Computed values

the CHCHCCCHCHCC/Rh(100) adsorption system was studied in rev-vdW-DF2, where its shortest bond from adsorbate C to surface Rh equals 1.99 Å and its longest C-C bond length within the adsorbate equals 1.46 Å.